Formula  Space group  Case  Functional  H adsorption energy (RPBE) [eV]  O adsorption energy (RPBE) [eV]  ΔE_H* − ΔE_O* (RPBE) [eV]
orthorhombic Co3Ge3MnTiW  Pmn2_1, #31  (010) face  RPBE  -0.46  -0.32  -0.13